DFT results

KO (potassium peroxide) (Cmce, orthorhombic), (110)-oriented surface, 9.6 Å thick by HISS => ionization potential (IP) 3.74 eV
Sc2CrF8 (C2/m, monoclinic) by r²SCAN (remark: doubtful) => effective mass of electrons 2.35 mₑ
(100) Mg4LaIr2 surface (P42/mnm, tetragonal), 4.2 Å thick by r²SCAN => E_vac − EF 3.54 eV
Ti3CrAl2C2 (P3m1), Zr substituting for Ti (site 3 of 3), 1 in 12 by HSEsol+SOC => density of electronic states g(E) within roughly 0.4 eV on either side of the Fermi level 0.326 states/eV per atom
(100) Cs2AuH5 surface (I4mm, tetragonal), 6.2 Å thick by HSEsol => electron affinity χ 1.00 eV
(11-20) PtNi3Al6 surface (P3m1, trigonal), 4.1 Å thick by HISS => density of electronic states g(E) within roughly 0.2 eV on either side of the Fermi level 0.511 states/eV per atom
Sn3Si3Ge8 (Cm, monoclinic) by r²SCAN => average distance from Sn to its 4 nearest neighbors 2.615 Å, average distance from Si to its 4 nearest neighbors 2.445 Å
Sb6SeTe8 (C2/m), sheet, 2 layers by HISS => theoretical minimum direct band gap 0.871 eV, hole conductivity effective mass (directional harmonic mean) 0.794 mₑ
Ba4PtPd2 (I-42d) by HSE => density of electronic states g(E) within roughly 0.4 eV on either side of the Fermi level 0.467 states/eV per atom
(110) ScPdIn2 surface (C2/m, monoclinic), 4.5 Å thick by r²SCAN (remark: doubtful) => density of electronic states g(E) within roughly 0.2 eV on either side of the Fermi level 0.660 states/eV per atom
Cd3Hg2SeTe4 (R3m), As substituting for Te (next to 1 Cd and 3 Hg), 1 in 16 by SevenNet-0 (machine-learned potential) => ΔE_sub 0.61 eV
Ga8Te4SeS3 (Pm, monoclinic), neutral point defect H_{i}, 32-atom supercell, referenced to the pure elements by r2SCAN+D4+SOC (remark: doubtful: it includes the strain energy of another functional's geometry) => formation enthalpy 1.39 eV
Ca2Pt3NiSi4 (P-4m2, tetragonal) by GGA-PBEsol => density of electronic states g(E) within roughly 0.4 eV on either side of the Fermi level 0.471 states/eV per atom
Ta2WN3 (P-6m2), (11-20) surface, 8.7 Å film by GGA-PBEsol => density of electronic states g(E) within roughly 0.2 eV on either side of the Fermi level 0.376 states/eV per atom
BaPbHgO2Br2 (Cm), (010) surface, 10.3 Å film by HSE => theoretical VBM–CBM gap 3.91 eV
HoSF (P4/nmm) by GGA-PBEsol => lattice parameter a 3.737 Å, unit-cell edge length c 6.740 Å, ρ 7.623 g/cm³, avg. NN distance rNN 2.539 Å, separation of the closest pair of atoms 2.417 Å; vs measured: a = 3.76, c = 6.79 Å (α (PbFCl type), X-ray powder diffraction), density 7.46 g/cm³ (tetragonal PbFCl type, X-ray density)
ordered Zr0.5Ti0.5Pd (P4/mmm, tetragonal) by SevenNet-l3i5 (machine-learned potential) => Voigt–Reuss–Hill shear modulus 14.72 GPa, Hill-averaged Young's modulus 42.74 GPa, c11 154.6 GPa, c12 151.0 GPa, c13 134.7 GPa, c33 187.4 GPa
Sr4Te3Se5 (P1) by r2SCAN+D3(BJ) (remark: doubtful: it includes the strain energy of another functional's geometry) => enthalpy of formation -1.45 eV per atom
(100) CaCu2GeSe4 surface (I-42m, tetragonal), 15.2 Å thick by HSE12s => ionization potential (IP) 5.73 eV
Ta2Cr2O11 (R-3m, rhombohedral), point defect H_{O} (site 3 of 3), 1/22 substitution by HSE (remark: doubtful) => theoretical largest spacing between adjacent energy levels near the Fermi level 1.997 eV
(100) CaPt3Si surface (I4mm, tetragonal), 6.0 Å thick by HSE03 => density of electronic states g(E) within roughly 0.2 eV on either side of the Fermi level 0.263 states/eV per atom
RuPd3SiGe3 (Pm, monoclinic) by r²SCAN => ρ 8.987 g/cm³, avg. NN distance rNN 2.454 Å, lattice parameter a 5.779 Å, b-axis length 3.310 Å, unit-cell edge length c 6.437 Å, β (conventional cell) 90.02 °
SrFeN2, film with its surfaces parallel to the (110) planes, about 9 Å thick, orientation given in the ordered crystal's axes, with arsenic in place of the outermost nitrogen by GGA-PBEsol => avg. NN distance rNN 1.995 Å, thickness between the outermost atoms 9.597 Å, nearest-neighbour distance from a substitution site to the rest of the slab 2.177 Å
(001) Zr2CuSi4 surface (Cmcm, orthorhombic), 7.3 Å thick by DFT-LDA (remark: doubtful: it includes the strain energy of another functional's geometry) => surface energy σ 2.06 J/m²
(100) LaIrAl3 surface (I4mm, tetragonal), 4.3 Å thick by GGA-PBEsol => density of electronic states g(E) within roughly 0.2 eV on either side of the Fermi level 0.749 states/eV per atom
Ag2CuSnSe4 (I-42m), neutral Ag-on-Sn antisite, 32-atom cell, from the pure elements by DFT-LDA (remark: doubtful: it includes the strain energy of another functional's geometry) => formation enthalpy 2.04 eV
Cs2IrClBr5 (I4mm), (100) surface, 3.7 Å film by BEEF-vdW => E_vac − EF 5.95 eV
Cu2GeTe3 (copper germanium telluride) (Cc, monoclinic), neutral point defect H_{i}, 36-atom supercell, referenced to the pure elements by r2SCAN+SOC (remark: doubtful: it includes the strain energy of another functional's geometry) => formation enthalpy 1.16 eV
B20 RuGe (P213), Cl substituting for Ge, 1 in 16 by r²SCAN => lattice parameter a 4.875 Å, average distance from the impurity site to the 13 nearest atoms 2.882 Å, ΔV_atom/V_atom 1.297 %
Y6ZnTe3S2 (C2/m, monoclinic), neutral point defect Te_{i}, 36 atoms per supercell by HISS (remark: doubtful: a label or description may not fit the structure that was computed) => density of electronic states g(E) within roughly 0.4 eV on either side of the Fermi level 0.351 states/eV per atom
Pb5S3Se2 (Fmmm), Te substituting for S (site 1 of 2), 1 in 9 by r²SCAN => theoretical largest spacing between adjacent energy levels near the Fermi level 0.608 eV, theoretical electronic gap between occupied and empty levels 0.608 eV
Zr2Pt2GaAl (P-6m2), Si substituting for Ga, 1 in 6 by r²SCAN => ΔE_sub -0.10 eV